compound	symmetry	case	functional	remark	result
h-BN	-	O_N–B_N, at the measured lattice, charge -1, atom: B with 4 B at 1.54 to 1.94 Å, part of the defect	PBEsol ΔSCF on r2SCAN geometries	such values missed their lab check, which had only other elements	B 1s core-level shift (CLS) referenced to the ideal bulk crystal -6.92 eV
clean hexagonal La2O3(0001)	-	B atom (in B2H6; bonded to 4 H, and to La of the surface) of reacted B2H6 (rearranged), surface coverage 0.83 nm⁻²	r2SCAN ΔSCF on r2SCAN+rVV10 geometries	not checked against measurements; other products may be lower; a little less sure, as it converged slowly	B 1s XPS chemical shift referenced to the B atom bonded to B and 4 H in the free B2H6 molecule -3.91 eV; B 1s BE shift due to final-state effects (ref. B bound to 4 H and B in B2H6 vapour) -1.91 eV
MgO	Fm-3m	B on Mg's site next to Ti on Mg's site, charge +3, atom: B with 3 O at 1.40 to 1.41 Å and 3 Mg at 2.44 Å, part of the defect	PBEsol ΔSCF on r2SCAN geometries	such values missed their lab check, which had only other elements	ΔEB(B 1s) relative to B_Mg (q = +1) 0.59 eV
4H-SiC	-	Si_C–B_C, 4H polytype, charge +1, on the C site with 4 Si at 1.89 Å, atom: B with 4 Si at 1.92 to 2.12 Å, part of the defect	PBEsol ΔSCF on r2SCAN geometries	such values missed their lab check, which had only other elements; less sure, as charge may have moved towards the hole	ΔEB(B 1s) relative to B_Si (q = -1) -1.29 eV
(2×1)-reconstructed bare diamond(100) surface with unbuckled dimers	-	B atom (in BCl2; bonded to 2 Cl, and to C of the surface) of reacted BCl3 (split into BCl2 (on C) and Cl (on C)), surface coverage 0.99 nm⁻²	PBEsol ΔSCF on r2SCAN+rVV10 geometries	not checked against measurements; other products may be lower; less sure, as electrons probably drifted into a level that the hole pulls down	B 1s binding energy shift relative to B bonded to 3 Cl in gas-phase BCl3 -2.49 eV
bare Cu2O(111) surface	-	B atom (in B2H6; bonded to 4 H, and to Cu of the surface) of reacted B2H6 (rearranged), surface coverage 0.81 nm⁻²	PBEsol ΔSCF on r2SCAN+rVV10 geometries	not checked against measurements; another termination may be more stable; the surface is metastable, as it has a lower form; includes a rearrangement of the slab; other products may be lower	B 1s XPS chemical shift referenced to the B atom bonded to B and 4 H in the free B2H6 molecule -3.10 eV